DFT results

compound  symmetry  case  theory  remark  result
CsInS2  R-3m  on the lattice of TlInS2  HSE  -  computed smallest direct gap 3.541 eV
Ga₇As₄Sb₃  R3m  under 8 GPa  GGA-PBEsol  without LO-TO splitting  highest zone-center phonon 289 cm-1